According to r2SCAN meta-GGA, trigonal VWMo(11-21) surface (space group P3m1, No. 156) has a specific surface energy of 3.58 J/m^2.

At the r2SCAN meta-GGA level, cubic ZnSc15N16(100) surface (space group Im-3m, No. 229) shows a specific surface energy of 1.30 J/m^2.

According to r2SCAN meta-GGA, rhombohedral Tc4C(10-14) surface (space group R-3m, No. 166) has a specific surface energy of 2.66 J/m^2.

According to r2SCAN meta-GGA, tetragonal CdIn2Sn(111) surface (space group P4/mmm, No. 123) (remark: perhaps lowered by a distortion) has a specific surface energy of 0.31 J/m^2.

According to DFT (PBEsol), cubic Li2NiSi(111) surface (space group F-43m, No. 216) (non-spin-polarized) has a specific surface energy of 0.88 J/m^2.

At the r2SCAN meta-GGA level, monoclinic Ge5Te6(010) surface (space group Cc, No. 9) shows a specific surface energy of 0.20 J/m^2.

According to r2SCAN meta-GGA, cubic IrSbTe(210) surface (space group P213, No. 198) has a specific surface energy of 1.32 J/m^2.

According to DFT (PBEsol), cubic Ni2Al(331) surface (space group Fm-3m, No. 225) (non-spin-polarized) has a specific surface energy of 0.54 J/m^2.

According to r2SCAN meta-GGA, hexagonal AgCd3(10-10) surface (space group P-6m2, No. 187) has a specific surface energy of 0.57 J/m^2.

According to r2SCAN meta-GGA, monoclinic CaGa2O4(11-1) surface has a specific surface energy of 1.01 J/m^2.

According to r²SCAN+rVV10, rhombohedral NiPtS2Br2(0001) surface (space group R-3m, No. 166) has a specific surface energy of 0.15 J/m^2.

At the r2SCAN meta-GGA level, tetragonal LiInPb2(111) surface (space group P4/mmm, No. 123) shows a specific surface energy of 0.35 J/m^2.